## a-InGaZnO4 at a low density of 4.75 g/cm³, O atom (bonded to 1 In, 1 Ga and 1 Zn at 1.86 to 2.20 Å), defect-free, quenched sample 8
HSE06 on r2SCAN geometries results
remark: such values missed their lab check; a learned potential made the glass
nuclear quadrupole coupling constant C_Q of ¹⁷O: 4.67 MHz

## In-Ga-Zn oxide (amorphous, 1:3:2 metal atomic ratio), O atom (bonded to 1 In and 2 Ga; 3.57 Å from the defect) at an O vacancy (charge +2; the missing O was bonded to 2 In and 2 Zn; nearest metals In at 2.0 Å, In at 2.2 Å, Zn at 2.7 Å, Zn at 3.2 Å and Zn at 3.7 Å)
HSE06 on r2SCAN geometries results
remark: such values missed their lab check; a learned potential made the glass
nuclear quadrupole coupling constant C_Q of ¹⁷O: 4.56 MHz

## amorphous In-Ga-Zn oxide (In:Ga:Zn = 2:1:1), O atom (bonded to 2 In and 2 Ga at 1.86 to 2.24 Å), defect-free, quenched sample 1
r2SCAN with semicore states results
remark: such values missed their lab check; a learned potential made the glass
nuclear quadrupole coupling constant C_Q of ¹⁷O: 2.81 MHz